| formula | system | theory | remark | thermochemical threshold energy at 0 K [eV] |
|---|---|---|---|---|
| gas-phase dissociative electron attachment e⁻ + BMe(AsH3) → B(AsH3)⁻ (as loosely held pieces) + CH3 | - | r²SCAN-D4//ωB97X-D3(BJ) | not checked against measurements; a ground state's spin is unsure | 2.34 |
| neutral loss of CHF<sub>2</sub> on electron ionization of gaseous C<sub>2</sub>HF<sub>5</sub> (products: CF<sub>3</sub>⁺ + CHF<sub>2</sub> + 2 e⁻) | parent molecule: pentafluoroethane | r²SCAN-D4//ωB97X-D3(BJ) | - | 12.84 |
| gas-phase dissociative ionization e⁻ + MoO2(NEt2) → MoO(NEt2)⁺ (rearranged) + O + 2 e⁻ | - | PBE0-D3(BJ)//ωB97X-D3(BJ) | not checked against measurements | 13.11 |
| the gas-phase dissociative ionization e⁻ + NbO(NH2)3 → NbO(NH2)2⁺ + NH2 + 2 e⁻ | - | r²SCAN-D4//ωB97X-D3(BJ) | not checked against measurements; a structure keeps a stray imaginary mode | 10.84 |
| the gas-phase dissociative ionization e⁻ + HfCl4(OMe2) → HfCl4⁺ + Me2O + 2 e⁻ | - | ωB97M-V//ωB97X-D3(BJ) | not checked against measurements | 12.20 |
| gas-phase electron-impact dissociative ionization SbCl<sub>5</sub> + e⁻ → Cl⁺ + SbCl<sub>4</sub> + 2e⁻ | - | B2GP-PLYP-D3(BJ)//ωB97X-D3(BJ) | not checked against measurements | 15.25 |
| FeO⁺ + Cl + 2e⁻ channel in electron ionization of gaseous FeOCl | - | r²SCAN-D4//ωB97X-D3(BJ) | not checked against measurements; a ground state's spin is unsure | 12.73 |
| gas-phase dissociative ionization e⁻ + SiMe2(OMe)2 → SiMe(OMe)2⁺ + CH3 + 2 e⁻ | - | CCSD(T)//ωB97X-D3(BJ) | not checked against measurements | 10.00 |
| gas-phase electron-impact dissociative ionization InHCl<sub>2</sub> + e⁻ → Cl⁺ + InHCl + 2e⁻ | - | PBE0-D3(BJ)//ωB97X-D3(BJ) | not checked against measurements | 16.83 |
| gas-phase dissociative electron attachment e⁻ + TeHPh → TePh⁻ + H | - | ωB97M-V//ωB97X-D3(BJ) | not checked against measurements | 0.57 |
| gas-phase ion-pair formation e⁻ + SnCl2(OiPr) → SnCl(OiPr)⁺ + Cl⁻ + e⁻ | - | r²SCAN-D4//ωB97X-D3(BJ) | not checked against measurements | 7.32 |
| gas-phase electron-impact dissociative ionization HOI + e⁻ → I⁺ + OH + 2e⁻ | - | ωB97M-V//ωB97X-D3(BJ) | not checked against measurements | 12.25 |
| gas-phase dissociative electron attachment e⁻ + BCl2(OiPr) → BCl2 + OiPr⁻ | - | CCSD(T)//ωB97X-D3(BJ) | not checked against measurements | 4.14 |
| the gas-phase dissociative electron attachment e⁻ + ZnEt(NH2) → ZnEt⁻ + NH2 | - | r²SCAN-D4//ωB97X-D3(BJ) | not checked against measurements | 2.70 |
| dissociative (e,2e) reaction of gas-phase SeI leading to I⁺ and atomic Se | - | CCSD(T)//ωB97X-D3(BJ) | not checked against measurements | 12.14 |
| WO⁺ + Cl + 2e⁻ channel in electron ionization of gaseous WOCl | - | r²SCAN-D4//ωB97X-D3(BJ) | not checked against measurements | 12.55 |